1. In$_{3}$AlBa$_{2}$O$_{8}$ in P3, #143: HISS+SOC (remark: doubtful: it includes the strain energy of another functional's geometry) mixing enthalpy with respect to P6322 BaAl$_{2}$O$_{4}$ and P6322 BaIn$_{2}$O$_{4}$ 10.82 meV atom⁻¹
2. InAl$_{3}$Ba$_{2}$O$_{8}$ in P3, #143: MACE-MPA-0 (machine-learned potential) (remark: doubtful: the cell and its end members may not have kept one structure) mixing enthalpy with respect to P6322 BaAl$_{2}$O$_{4}$ and P6322 BaIn$_{2}$O$_{4}$ 6.144 meV atom⁻¹